r2SCAN+D3(BJ) gives ordered Hf0.5Zr0.5SnS4 (space group Pm) ((001)-plane biaxial strain: -2%) a hole mass (harmonic mean over directions) of 0.611 m_e.

DFT-r2SCAN gives Sc2InGaN4 (space group P21/m) a computed smallest direct gap of 1.817 eV.

DFT (LDA) gives FeNiB2 (space group Imma) (+4.5% (001) biaxial strain, out-of-plane dimension fixed) a density of states within about 0.2 eV of the Fermi level of 0.540 states/eV per atom, a spin polarisation near the Fermi level of -46.28 % and a largest spin moment on one atom of 0.801 μB.

DFT (LDA) predicts that AlIn2Ga3N6 (space group Cm) has a volume of 12 Å³/atom.

PBE+rVV10L predicts that eta-AuSn4 (space group Ccce) has a density of states within about 0.2 eV of the Fermi level of 0.450 states/eV per atom.

BLYP predicts that Ca2SnO4 (space group Pbam) has a computed band gap of 2.9 eV. When it is measured, the band gap is 5.05 eV.

DFT (LDA) gives W6HgSiSe6 (space group P-6) a computed band gap of 0.0 eV.

DFT-PBE predicts that Zr2CSi (space group R-3m) has a density of states within about 0.2 eV of the Fermi level of 0.341 states/eV per atom and a mean Fermi velocity of 5.773 10⁵ m/s.

r2SCAN+D3(BJ) predicts that AlB3N4 (space group C2/m) has a computed band gap of 3.1 eV.

DFT-PBEsol gives Cr4ZnSnC2 (space group P-6m2) a net moment of 0.2 μB/atom.

DFT-PBE gives Ag5CuGaSn (space group Pmm2) (at 5 gigapascals) a computed band gap of 0.0 eV.

DFT-r2SCAN gives Ni7AuIn4 (space group P2/m) a lattice constant a of 5.288 Å, a lattice constant b of 4.230 Å, a lattice constant c of 7.534 Å, a density of 10.52 g/cm³, a mean distance to the nearest neighbour of 2.572 Å and a β of the conventional cell of 92.05 °.